AgAlCdTe₃ in Cc; r2SCAN; ρ_calc: 5.42 g/cm^3; energy relative to the most stable decomposition products: 13 meV/atom; cohesive energy of the solid: 2.86 eV atom⁻¹
CrGe₂S₁₄Y₆ in P1; r2SCAN+rVV10; CB to CB+1 separation ΔE at the CBM k-point: 0.34 eV; closest approach in energy of the top valence band to the next lower band around the VBM: 1.17 eV; hole effective mass in the lightest direction: 5.49 m₀; hole effective mass in the heaviest direction: 25.41 m₀; energy separation between the VBM and the opposite-spin valence band edge: 1.86 eV; separation ΔE between the top valence band and the next lower band at the hole band edge: 1.42 eV
AsO₄₈Rh₈Sr₁₆Ta₇(001) in I4/m; r2SCAN; specific surface energy: 1.40 J/m2
C₃Nb₂Ta in C2/m, dilute Cl solute; r2SCAN; solution energy of Cl on the C site: 2.04 eV; ΔH_sol(Cl on C site) at saturation: 3.77 eV; Cl_C defect relaxation volume ΔV_rel: 12.3 Å³
AsCeO in I4/mmm; r2SCAN (remark: the magnetic order is undecided); magnetic moment per atom: 0.24 μB/atom
enstatite (MgO₃Si), neutral O vacancy defect; r2SCAN; vacancy-induced change in total magnetic moment: 0.00 μB
NTiZr₂ in Immm, dilute Cu solute; r2SCAN; enthalpy of solution of Cu: 2.25 eV; E_sol(Cu) at the solubility limit: 2.84 eV; volume change per Cu solute atom: -6.1 Å³; heat of solution at saturation minus that from the element: 0.60 eV
CaGa₂Se₄ in Cccm; r2SCAN; E_f: -1.17 eV atom⁻¹
InKSe₂ in I4/mcm; r2SCAN+rVV10; E_f: -1.11 eV atom⁻¹
α-BiNbO₄; derived from HSE06, and from the study of self-trapping (r2SCAN, with the carrier's self-interaction removed), with any spin-orbit correction; calculated band gap (including any spin-orbit correction) minus the self-trapped hole level depth: 2.74 eV
güggenite (Cu₂MgO₃); r2SCAN; bulk modulus B_0: 112 GPa
Cd₂O₃Rb₂ in P2₁/c, neutral Cd vacancy defect; r2SCAN; vacancy-induced change in total magnetic moment: 0.00 μB
AsLa₃S₃(100) in P2₁3; r2SCAN (remark: on (100), with the saddle 0.72 eV below the gas); r²SCAN barrier height E_b for dissociative chemisorption of gaseous H₂O: 0.00 eV
GeMn₂Pt₅ in Cmmm; r2SCAN; Wulff-averaged surface energy: 1.58 J/m2; ECS flatness: 1.008; elongation of the Wulff shape: 1.02; sphericity of the Wulff shape: 0.92; formation energy of a 5-nanometer particle: -0.385 eV atom⁻¹
LaAg4In3(SeO4)8 in C2/m; r2SCAN; shear elastic modulus: 16 GPa; modulus of elasticity: 42 GPa
Ag₂CdGeSe₂Te₂(201) in C2; r2SCAN+rVV10; specific surface energy: 0.42 J/m2
GdCu6O8I in Fm-3m; r2SCAN+U (remark: the magnetic order is undecided); largest local moment: 6.85 μB; saturation magnetic polarisation J_s: 0.17 T; abs(P(E_F)): 100 %; energy gain of the FM state over the most stable alternative spin configuration: -2 meV per magnetic atom
CaIn₃Nd₅(10-10) in P-62m; r2SCAN (remark: on the CaNdIn side of (10−10), O next to Ca, H to Ca and In); dissociation barrier of adsorbed H₂O (r2SCAN): 0.21 eV; transition-state energy E_TS for dissociative adsorption of H₂O (r²SCAN): -0.758 eV
BrHf in R-3m; r2SCAN+rVV10; magnetic moment per atom: 0.00 μB/atom
BaLi₂P₂ in I4/mmm; r2SCAN; E_f: -0.99 eV atom⁻¹
YCu2ScTe4 in P2/m; r2SCAN+rVV10; ρ_calc: 5.96 g/cm^3; energy relative to the most stable decomposition products: 30 meV/atom; cohesive energy of the solid: 4.31 eV atom⁻¹
Pt₅Y₃(10-11) in P-62m; r2SCAN; specific surface energy: 1.49 J/m2
Ga₂SiTe in I-42d, neutral Te vacancy defect, Te-rich; r2SCAN; E_f: 3.34 eV
Mn4Co5Ga in P4/mmm, (001) surface; RPBE; ΔE_H (RPBE): -0.36 eV; OH adsorption energy (RPBE): -0.05 eV; RPBE adsorption energy difference ΔE_H − ΔE_OH: -0.31 eV